First-principles data

According to GGA-PBEsol, Al_In (q = 0) (site 3 of 3) in In3Ga4AlAs8 [#38] (supercell size: 32 atoms) has a calculated gap between filled and empty levels of 0.154 eV. According to LDA, Pb_K in K2AuMnBr6 [#2] (1/6 substitution) has a calculated gap between filled and empty levels of 0.000 eV. According to GGA-PBEsol, Sb substituting for Ge in GeSi2 [P63/mmc] (1 in 12) has a calculated gap between filled and empty levels of 0.000 eV. At the HSE06 level, Co substituting for Pd in Rb2PdCl4F2 [C2/m] (1 in 4) shows a calculated gap between filled and empty levels of 0.925 eV, a net spin moment of the cell of 3 μB and a largest spin moment on one atom of 2.784 μB. According to GGA-PBEsol, Mg4B15Ge [P1] (far pair) has a calculated gap between filled and empty levels of 0.000 eV. According to DD-RSH-CAM, Ru_Li (q = 0) (8-fold site) in Li4RuH6 [#167] (supercell size: 44 atoms) has a calculated gap between filled and empty levels of 2.634 eV, a net spin moment of the cell of 1 μB and a largest spin moment on one atom of 0.798 μB. At the LDA level, As_Sb (q = 0) (site 3 of 5) in In7PAsSb5 [#1] (supercell size: 28 atoms) shows a calculated gap between filled and empty levels of 0.000 eV. At the r2SCANh level, Mo_W (q = 0) (next to 6 Te) in W3MoS6Te2 [#187] (supercell size: 36 atoms) shows a calculated gap between filled and empty levels of 0.188 eV. According to HSE06, Sb4Te3 [#166] has a calculated gap between filled and empty levels of 0.026 eV. According to GGA-PBEsol, a neutral Si vacancy (site 7 of 9) in Sn6GeSi9 [Cm] (48-atom cell) has a calculated gap between filled and empty levels of 0.000 eV. According to RS-DDH, In_Ti (site 2 of 2) in Sr2Ti3O8 [#12] (1/6 substitution) has a calculated gap between filled and empty levels of 2.673 eV, a net spin moment of the cell of 1 μB and a largest spin moment on one atom of 0.498 μB. At the TM level, In7NAs6 [#160] shows a calculated gap between filled and empty levels of 0.000 eV. At the DSH level, N substituting for O (site 3 of 4) in Mg6CdZnO8 [C2/m] (6.25% N) shows a calculated gap between filled and empty levels of 2.873 eV, a net spin moment of the cell of 1 μB and a largest spin moment on one atom of 0.695 μB. According to SCAN+rVV10, a neutral Te vacancy in Pt3S4Te2 [C2/m] (27-atom cell) has a calculated gap between filled and empty levels of 0.000 eV. According to r²SCAN, C_O (site 1 of 2) in orthorhombic perovskite lanthanum gallium oxide (1/24 substitution) has a calculated gap between filled and empty levels of 1.523 eV. At the r2SCAN+D3(BJ) level, P_C (site 2 of 2) in Si8C7Ge [#216] (1/28 substitution) (remark: doubtful: the moment doesn't fit the electron count, so bands are partly filled on this k-mesh) shows a calculated gap between filled and empty levels of 0.000 eV. At the HSE06 level, P_N (site 2 of 2) in Ti4AlN3 [#194] (4.17% P-doped) shows a calculated gap between filled and empty levels of 0.000 eV. At the GGA-PBEsol level, Co_Si in elemental silicon-I (1/32 substitution) shows a calculated gap between filled and empty levels of 0.000 eV. According to r²SCAN, Cu_Cd in CdSe (cadmium(II) selenide) [#225] (1/16 substitution) has a calculated gap between filled and empty levels of 0.000 eV. At the r²SCAN level, V substituting for Cu in 2H-ScCuO2 [P63/mmc] (25% V) (remark: doubtful: the moment doesn't fit the electron count, so bands are partly filled on this k-mesh) shows a calculated gap between filled and empty levels of 0.000 eV. According to r2SCAN+rVV10, P_O (site 2 of 3) in ordered Cd0.75Zn0.25O [#31] (1/16 substitution) has a calculated gap between filled and empty levels of 0.035 eV. At the HSE06 level, K4Re2OCl10 [#69] (remark: not the ground state) shows a calculated gap between filled and empty levels of 1.167 eV. At the DD-PBE0 level, V_O (q = 0) (site 4 of 5) in Na3LiWO5 [#2] (supercell size: 40 atoms) shows a calculated gap between filled and empty levels of 3.429 eV. According to LDA, P_S in Mo2SSe2Te [#187] (12.5% P-doped) has a calculated gap between filled and empty levels of 0.000 eV.